First-principles data

MACE-MPA-0+D3(BJ) (machine-learned potential) gives a neutral In-on-Ga antisite in In3GaSe4 (P3m1) (32-atom cell, from the pure elements) a formation energy of 0.08 eV. PBE+D3(BJ) predicts that a 2D form of BiSbTe3 (Cm) (1L) has a cleavage energy of 0.45 J/m². DFT-PBE predicts that a thin film exposing the (001) face of Ta3N5 (approx. thickness 10 Å, V instead of the outermost Ta) has an ionization potential of 5.47 eV. DFT-PBEsol predicts that the (11-20) surface of CoNiSi4 (R-3m) (7.5 Å thick film) has a surface energy of 1.76 J/m². DFT (r2SCAN) gives the (11-20) surface of AlNbN2 (R-3m) (7.2 Å thick film) a work function of 3.38 eV. DFT-PBEsol gives the (010) surface of GaAlAs2 (Cm) (8.0 Å thick film) an ionization potential of 5.39 eV. PBE+D3(BJ) gives a 2D form of V2CO2 (I-4m2) (2-layer slab) a density of states within about 0.2 eV of the Fermi level of 0.769 states/eV per atom, a spin polarisation near the Fermi level of 47.91 % and a largest spin moment on one atom of 0.416 μB. When unstrained PbI2 (P-3m1) is measured, the band gap is 2.32 eV (298 K, direct). DFT (LDA) predicts that 2H-PbI2 ((0001) biaxial strain, ε∥ = -3%) has a calculated widest gap near the Fermi level of 2.065 eV and a calculated gap between filled and empty levels of 2.065 eV. In the lab, GaN (P63mc) shows a static permittivity of 8.9 (300 K). DFT-PBEsol gives wurtzite GaN (P63mc) a static dielectric constant of 10.5. TPSS predicts that the (010) surface of Sb4Se3Te3 (C2/m) (8.3 Å thick film) has an ionization potential of 5.07 eV. SevenNet-0+D3(BJ) (machine-learned potential) gives NaMo3S3 (P63/m) (remark: without LO-TO splitting) a highest zone-center phonon frequency of 354 cm⁻¹. PW91 predicts that the (100) surface of HfTiSi2 (Pmn21) (5.5 Å thick film) has a work function of 3.97 eV. DFT (LDA) gives the (100) surface of Ga2S2Se (Imm2) (5.6 Å thick film) an ionization potential of 5.90 eV. DFT-PBEsol predicts that WGeSi (I4mm) has an elastic constant C13 of 101.5 GPa, an elastic constant C33 of 453.8 GPa and an elastic constant C44 of 176.4 GPa. DFT-PBE gives the (11-20) surface of InGa2Al2As5 (R3m) (6.1 Å thick film) an electron affinity of 4.82 eV. DFT-PBEsol gives a neutral vacant As site (Va_As) in Al3As2Sb (Cm) (vs. pure elements, 30 atoms/cell) (remark: doubtful: it includes the strain energy of another functional's geometry) a formation energy of 4.01 eV. DFT-PBEsol predicts that the (110) surface of Co2NiGe (Fm-3m) (7.9 Å film) has a net magnetic moment of 0.64 μB per atom. MACE-MPA-0 (machine-learned potential) gives the (111) surface of L12 Ni3Mn (6.1 Å thick film) a surface energy of 2.07 J/m². DFT (LDA) predicts that a thin film exposing the (110) face of NiAl (roughly 14 angstroms thick) has a work function of 4.81 eV. DFT (r2SCAN) gives Pt on the Fe site (Pt_Fe) in mawbyite (H2PbFe2As2O10) (doped with 16.7% platinum) (remark: not the ground state; doubtful) a calculated widest gap near the Fermi level of 0.960 eV. DFT-PBEsol gives the (001) surface of rock-salt ZrN (Fm-3m) (9.2 Å film) (remark: doubtful: it includes the strain energy of another functional's geometry) a surface energy of 1.67 J/m². Stillinger-Weber (force field) predicts that Cd8S4TeSe3 (P3m1) has a volume of 26.9 Å³ per atom. DFT-PBE gives a neutral vacant Si site (Va_Si) in stishovite (SiO2) (P42/mnm) (24-atom simulation cell, +1.5% equibiaxial strain parallel to (001)) (remark: doubtful: the moment doesn't fit the electron count, so bands are partly filled on this k-mesh) a net spin moment of the cell of 3.108 μB and a largest spin moment on one atom of 0.313 μB. When ScAlO3 (perovskite, Pnma) is measured, the density is 4.28 g/cm³. DFT (LDA) gives ScAlO3 (R3c) a lattice constant a of 5.025 Å, a lattice constant c of 13.02 Å, a density of 4.198 g/cm³, a mean distance to the nearest neighbour of 1.897 Å and a shortest distance between two atoms of 1.862 Å.